DFT results

[DFT (r2SCAN)] Cs₃TiS₃ [Cmce], (111) slab: γ_surf = 0.25 J m-2
[DFT (r2SCAN)] Li3VO4 [I-42m], (213) surface (remark: may be polar): γ_surf = 0.97 J m-2